Computed values

| formula | symmetry | case | functional | remark | result |
|---|---|---|---|---|---|
| Ru2Al3 | I4/mmm | free-standing 2.14 nm thick (001) film, 15 atomic layers, both faces Al-terminated and cut 1.26 Å above the next Ru layer, 300 K, current along [110] | PBEsol on rescaled r2SCAN geometries | not checked against measurements | ballistic conductance per width (Fermi level shifted by -0.2 eV) 16.3 G₀/nm; ballistic conductance per width (Fermi level shifted by -0.1 eV) 14.8 G₀/nm; ballistic conductance per width (Fermi level shifted by +0.1 eV) 12.7 G₀/nm; ballistic conductance per width (Fermi level shifted by +0.2 eV) 11.8 G₀/nm |
| alpha-cristobalite SiO2(101) with mixed OSiMe3/OH termination (2.4 and 2.4 groups/nm², respectively) | - | band of the rock of CH3 bonded to Si (the 2nd highest in wavenumber of 3 such; one mode per cell) at the reacting site before the step O-H* + HfCl4 → O-HfCl3* + HCl, computational cell 1.6 nm² in area | r2SCAN+rVV10 | not checked against measurements; one of several forms of this termination; less sure, as it couples to atoms that were held | infrared intensity (per cell, field normal to the surface) 0.7 km/mol |
| interstitial Pt in amorphous MoN | - | largest-void insertion with ionic relaxation, mean of the per-site values | RPBE on r2SCAN geometries | the same calculation in r2SCAN missed its lab check; a learned potential made the glass; other atoms move most in some hops; single hops understate the barrier to diffusion | barrier of the easiest single hop 1.42 eV |
| bare InP(110) | - | C atom (bonded to H, 2 C and Hf; one of 5 alike) of intact adsorbed HfCp(NMe2)3, coverage 0.68 per nm² | r2SCAN ΔSCF on r2SCAN+rVV10 geometries | its lab check passed, but had no case like this | core-level C 1s binding energy (from the vacuum level of the adsorbate-free surface, calibrated to one measured line) 290.11 eV |
| Ru at the [001] Σ13 (320) symmetric tilt grain boundary in fcc Cu | - | on the most open Cu site of the GB, 1 solute/0.69 nm² | r2SCAN | this method missed its lab check | segregation energy from a substitutional site in bulk Cu (negative if bound) -0.17 eV |
| elementary step CH3C(CH3)CH3* → CH3C(CH2)CH3* + H* at the Al/Ru-terminated (110) surface of RuAl | - | - | optB88-vdW//rev-vdW-DF2 | the same calculation in rev-vdW-DF2 missed its lab check | activation barrier from the adsorbed reactant 0.03 eV |
| F on N's site near the interface of SiO2 on the polar faces of GaN | - | 3.2 Å into the GaN from interface 1, the Ga face, (0001), of GaN against SiO2 | r2SCAN | one site in one model; a metastable level in HSE06; its depth differs with its charge; the same calculation in HSE06 missed its lab check | transition level above valence band of GaN (+2/+1) 2.11 eV; transition level above valence band of GaN (+1/0) 1.76 eV |
| ordered GeSe0.25S0.75 | P-1, triclinic | B_{Ge}, ordered alloy, 2i, first shell of 2 S plus 1 Se averaging 2.47 Å, optimal growth conditions for this defect, elemental-referenced chemical potentials -0.38 eV for B and 0 eV for Ge | r2SCAN+rVV10 with HSE06 band edges | not checked against measurements | formation energy with Fermi level at valence band top (charge 0) 1.80 eV |
| Ti5Si3 | P6_3/mcm, hexagonal | vacancy-mediated migration of In, occupying the Ti lattice site, associated with a missing Ti atom | RPBE on r2SCAN geometries | not checked against measurements | solute-vacancy binding energy (positive if they attract) 0.28 eV |
| cubic diamond (C) | - | (O_{C}–Sn_{C}) defect complex, charge -1, C1 symmetry, atom: the defect's O, with 1 C and 1 Sn as neighbours | r2SCAN | - | single-atom (Einstein) wavenumber (stiffest axis, with all other atoms held) 1151 cm-1; single-atom (Einstein) wavenumber (middle axis, with all other atoms held) 754 cm-1; single-atom (Einstein) wavenumber (softest axis, with all other atoms held) 433 cm-1 |
| amorphous In-Ga oxide (In:Ga = 3:1) | - | Ga atom (bonded to 5 O; 3.69 Å from the defect) at an O vacancy (charge 0; the missing O was bonded to 2 In and 1 Ga; nearest metals In at 1.6 Å, Ga at 1.6 Å, In at 2.3 Å, In at 3.2 Å and Ga at 3.5 Å) | HSE06 on r2SCAN geometries | such values missed their lab check; a learned potential made the glass | quadrupole coupling C_Q of ⁷¹Ga 12.5 MHz |
| bilayer of α-In2Se3-type In2S3 (fourfold side up) on α-In2Se3-type In2S3 (fourfold side down) midway between AbBcA BaCcB and AbBcA CbAaC stacking | - | compressive normal stress of 4 GPa across the layers, letters run bottom to top, capital letters denote anions | LDA | not checked against measurements; a layer's own planes slip at some shifts, so it may keep its form only by symmetry | energy (enthalpy) relative to AbBcA BaCcB stacking 65.17 meV per unit cell; interlayer spacing between the facing atomic planes 2.499 Å |
| A-La2O3 | - | (Y_{La}–H_{i}) defect complex, charge 0, spin 1/2, about Cs symmetry, nucleus: O with 4 La at 2.36 to 2.43 Å and 1 H at 2.46 Å, 2.46 Å from the atom with the most spin, mean of 2 alike | r2SCAN on HSE06 geometries | this charge is never the stable one | quadrupole coupling eQVzz/h of ¹⁷O -0.47 MHz; net spin on the atom (in its Voronoi cell) 0.062 electrons |
| gaseous AlHEt | - | name: ethylhydridoaluminium | G0W0@ωB97X-D3(BJ)//ωB97X-D3(BJ) | not checked against measurements | binding energy of occupied level 7 (counted from the highest, with levels of like energy grouped) 13.6 eV; binding energy of occupied level 8 (counted from the highest, with levels of like energy grouped) 14.8 eV; binding energy of occupied level 9 (counted from the highest, with levels of like energy grouped) 15.3 eV; binding energy of occupied level 10 (counted from the highest, with levels of like energy grouped) 20.2 eV; binding energy of occupied level 11 (counted from the highest, with levels of like energy grouped) 24.0 eV |
| TS4 of Si-O bond breaking in Si(OH)2F-OSi(OH)3 (SiO2 cluster model) by H2O in water | - | 4 further explicit waters, in pure water, associative path; at this point: Si-O breaks | B3LYP-D4/C-PCM | - | Si-O distance (bond to the leaving group) 2.240 Å; magnitude of the imaginary frequency 120 cm-1 |
| gaseous MnCp(CO)(NCMe) | - | name: (acetonitrile)(carbonyl)(cyclopentadienyl)manganese | ωB97M-V//ωB97X-D3(BJ) | not checked against measurements; a ground state's spin is unsure; spin-contaminated | anion vertical detachment energy (the anion is rearranged) 1.63 eV |
| the gas-phase dissociative ionization e⁻ + Pd(NH2)(acac) → Pd(acac) + NH2⁺ + 2 e⁻ | - | acac: acetylacetonato | ωB97M-V//ωB97X-D3(BJ) | not checked against measurements | thermochemical threshold energy at 0 K 13.17 eV |
| beta-Si3N4 | P63/m | Ge on Si's site next to Hf on Si's site, net spin 0 μB at charge 0 and 1 μB at charge -1 | HSE06 + one-dimensional multiphonon theory | one charge is never the lowest (negative U); the pair isn't bound at some charges; such values missed their lab check badly, and real capture can be far faster | direct multiphonon capture cross-section at 300 K (electron capture at charge 0) 3.1e-14 cm²; direct multiphonon capture cross-section at 150 K (electron capture at charge 0) 4.1e-14 cm²; direct multiphonon capture cross-section at 450 K (electron capture at charge 0) 2.7e-14 cm²; direct multiphonon capture coefficient at 300 K (electron capture at charge 0) 4.3e-07 cm³/s; activation energy of the capture cross-section near 300 K (electron capture at charge 0) -0.01 eV |
| Ta(110) (clean surface) | - | ordered monolayer of the alkyne C10H18 (R-C≡CH → RCC* + ½ H2, R = octyl), 5.21 molecules/nm², 2 per cell | rev-vdW-DF2 | not checked against measurements | reaction energy per molecule (from the uncoated surface and the gas, negative if favourable) -4.34 eV; reaction energy per area (from the uncoated surface and the gas, negative if favourable) -22.6 eV/nm²; work function of the uncoated surface 5.00 eV |
| monoclinic ZrO2 | P2_1/c, monoclinic | (Hf_{Zr}–Ti_{Zr}) defect complex, charge -2, spin 1, about C1 symmetry, nucleus: O with 2 Zr at 1.98 to 2.06 Å and 1 Ti at 2.15 Å, 2.15 Å from the atom with the most spin | HSE06 | - | isotropic ¹⁷O hyperfine coupling a 3.39 MHz; axial ¹⁷O hyperfine coupling b (A∥ = a + 2b) 0.34 MHz; quadrupole coupling eQVzz/h of ¹⁷O -0.53 MHz; field-gradient asymmetry η 0.67; net spin on the atom (in its Voronoi cell) 0.040 electrons; net s spin on the atom (in its PAW sphere) -0.001 electrons |
| isolated Re atom adsorbed on the basal plane of single-layer 1T-ZrS2 | - | - | r2SCAN+rVV10 | this method missed its lab check on barriers | hopping diffusion barrier in the easiest direction 0.786 eV |
| displacement of 2 H2O from [Zr(C2H5NO2)(OH)2(H2O)4]²⁺(aq) by C2H5NO2(aq) to form [Zr(C2H4NO2)(C2H5NO2)(OH)(H2O)3]²⁺(aq) | - | ligand, in any protonation state: glycinate | ωB97M-V/SMD//B3LYP-D4 with 12 explicit outer waters | not checked against measurements, and ωB97M-V/SMD's mean absolute error on binding constants is 2.5 log units | log10 of the equilibrium constant at 25 °C 4.4; standard Gibbs energy of reaction at 25 °C -25.0 kJ/mol |
| alpha-Ge | - | Au_{Ge}, at the measured lattice, charge -2, spin 1/2, about Cs symmetry, nucleus: Ge with 3 Ge at 2.43 to 2.46 Å and 1 Au at 2.45 Å, with the most spin | DD-PBE0 on HSE06 geometries | sensitive to the k-mesh; rough, as it's sensitive to the k-mesh; the isotropic part lacks core polarization | isotropic ⁷³Ge hyperfine coupling a -75.9 MHz; axial ⁷³Ge hyperfine coupling b (A∥ = a + 2b) -8.25 MHz |
| bare Rh(111) | - | band of the antisymmetric deformation of CH3 bonded to O (2 modes per cell) at the reacting site before the step OMe* → O* + CH3* (earlier: OMe is adsorbed alone), 1.0 nm² cell | r2SCAN+rVV10 | not checked against measurements | infrared intensity (per cell, field normal to the surface) 0.0 km/mol |